Simulation summary

When PdBrCl (Cc, no. 9) (superlattice with 1/1 periodicity) is calculated with PBE+rVV10L, the hole effective mass (harmonic mean over directions) is 1.837 m0.

We ran BLYP on CuGaSeS (P-4, no. 81) (superlattice with 2/2 periodicity) and found that its hole effective mass (harmonic mean over directions) is 0.185 m0.

When InGa2AlAs2P2 (Pm) (1 + 1 superlattice) is calculated with r²SCAN, the hole effective mass (harmonic mean over directions) is 0.209 m0.

We ran PBEsol on β-gallium nitride and found that its hole effective mass (harmonic mean over directions) is 0.353 m0. In the lab, GaN (wurtzite, P63mc) shows a hole mass of 0.8 m_e.